{"compound": "Y3MnO7", "space_group": "#20", "method": "r2SCAN+U", "elastic stiffness constant C11 [GPa]": 242, "elastic stiffness constant C12 [GPa]": 91.7, "elastic stiffness constant C13 [GPa]": 112, "elastic stiffness constant C22 [GPa]": 245, "elastic stiffness constant C23 [GPa]": 119, "elastic stiffness constant C33 [GPa]": 283}
{"compound": "Ir7Si", "space_group": "#225", "method": "r2SCAN", "elastic shear modulus [GPa]": 208, "Young's modulus of elasticity [GPa]": 521, "lateral contraction ratio ν": 0.25, "mass per unit volume [g cm⁻³]": 20.4, "bulk modulus [GPa]": 353, "universal anisotropy index A^U": 0.21}
{"compound": "ordered Sn0.5Ge0.5As", "space_group": "#46", "method": "r2SCAN", "volume per atom [Å^3/atom]": 23}
{"compound": "LiMg(SO4)F", "space_group": "P-1", "method": "r2SCAN", "r2SCAN band gap before spin-orbit correction [eV]": 7.03}
{"compound": "Sr2PdZn2", "space_group": "Amm2", "method": "r2SCAN", "Bader partial charge averaged over Sr sites [e]": 1.29, "Bader partial charge averaged over Pd sites [e]": -1.23, "Bader partial charge averaged over Zn sites [e]": -0.68}
{"compound": "Nb4AuIn", "space_group": "#65", "method": "r2SCAN", "V_zz(In) [×10²¹ V/m²]": -14.3, "(V_xx − V_yy)/V_zz at the In site": 0.27, "unsigned quadrupole coupling constant (QCC) of In [MHz]": 267, "highest ν_NQR(In) [MHz]": 44.2}
{"compound": "YAl", "space_group": "Cmcm", "method": "r2SCAN", "Drude plasma frequency [eV]": 2.49, "√⟨v_F²⟩ [×10⁵ m/s]": 3.13, "product of electrical resistivity ρ and carrier mean free path λ [×10⁻¹⁶ Ω m²]": 28.3, "smallest intraband plasma frequency [eV]": 1.84, "highest plasma frequency ω_p in any direction [eV]": 2.97, "ρ × λ (best axis) [×10⁻¹⁶ Ω m²]": 21.8}
{"compound": "TlAsBr4", "space_group": "#15", "method": "r2SCAN+rVV10", "calculated minimum direct band gap [eV]": 2.43, "calculated band gap with SOC [eV]": 2.21}